Computed values

formula & space group & system & method & remark & axial ⁹¹Zr hyperfine coupling b (A∥ = a + 2b) [MHz] \\
\hline
monoclinic ZrO₂ & P2₁/c & v_O-Cl_O, charge -2, spin 1/2, on the O site with 4 Zr at a mean 2.21 Å and the O site with 3 Zr at a mean 2.09 Å, about C1 symmetry, nucleus: Zr with 6 O at 2.06 to 2.26 Å, 3.47 Å from the atom with the most spin & DD-PBE0 on HSE06 geometries & hardly checked against measurements for such a metal; the orbital term is left out, and may be large; the isotropic part lacks core polarization & -4.33 \\
hafnium zirconium oxide HfZrO₄ & Pc & point defect Nᵢ, polar orthorhombic phase, Hf and Zr in alternate (001) planes, charge 0, spin 1/2, about C1 symmetry, nucleus: Zr with 7 O at 2.02 to 2.25 Å and 1 N at 2.89 Å, 2.89 Å from the atom with the most spin & PBEsol on HSE06 geometries & the isotropic part lacks core polarization & -1.99 \\
ZrSiO₄ & I4₁/amd & point defect v_Si, charge -1, spin 1/2, about C1 symmetry, nucleus: Zr with 8 O at 1.98 to 2.39 Å, 3.21 Å from the atom with the most spin & r2SCAN on HSE06 geometries & the state is in doubt; the isotropic part lacks core polarization; in a test radical the isotropic part was over 25% off the all-electron value & 0.15 \\